First-principles data

Compound; Symmetry; Functional; Remark; Mean distance from Cd to its 12 nearest neighbours [Å]
CdZnZr₄Mg₄; Cmmm; r²SCAN; -; 3.053
Mo8AlCdGe2C4; Imm2; r²SCAN; -; 3.008
Ga₂Cd₅Mg; Amm2; GGA-PBEsol; -; 3.091
Cd₂Au₆Mn; C2/m; GGA-PBEsol; not the ground state; 2.926